Calculated properties

compound	symmetry	case	theory	remark	electron work function [eV]	measured
(110) MnZnS2 surface	P4/mmm	d_slab = 9.8 Å	r2SCAN meta-GGA	-	4.03	-
(001) delta′-Ti2N surface	I41/amd	d_slab = 6.6 Å	DFT-LDA	-	3.40	-
CoPtNi	-	film, in (001) orientation,, film thickness ca. 13 Å, {0001} surface in the underlying hexagonal setting, Al substitution at the outermost Pt positions	DFT (PBE)	-	4.72	-
(100) costibite CoSbS surface	-	d_slab = 5.4 Å	DFT (PBEsol)	-	4.75	-
(100) Mn2AlAs surface	P21	d_slab = 14.1 Å	r2SCAN meta-GGA	doubtful	4.27	-
CrTe	-	film, in (10-10) orientation,, approximately 10 Å thick, with Se on the outermost Te sites	DFT (PBEsol)	-	4.61	-
MoReS2Se2	P21/m	isolated sheet, 1-layer slab	DFT-LDA	-	4.62	-
(001) B20 CoSi surface	P213	d_slab = 6.6 Å	DFT (PBE)	-	4.56	CoSi (P213): work function 4.87 eV (polycrystal)
(100) Y2AlSi2 surface	Immm	d_slab = 4.1 Å	DFT (PBEsol)	-	3.61	-
Fe2CoNi	I4/mmm	(100) surface, 7.3 Å film	DFT (PBE)	-	4.65	-
Ta2NbCN2	Amm2	(010) surface, 13.8 Å film	DFT (PBE)	-	4.46	-
(11-20) Ti2Pt2GeSi surface	R3m	d_slab = 6.2 Å	DFT-LDA	-	4.25	-
(110) CaF2-type NiSi2 surface	-	d_slab = 17.3 Å	revPBE	-	4.48	NiSi2 (Fm-3m): work function 5.03 eV
(001) PdNiSi2 surface	P21/m	d_slab = 17.5 Å	DFT-LDA	-	4.68	-
(10-10) δ′-NbN surface	-	d_slab = 7.7 Å	DFT (PBEsol)	-	3.14	NbN (phase not stated): work function 3.92 eV
(001) V3Si4As2 surface	C222	d_slab = 12.9 Å	DFT-LDA	-	4.70	-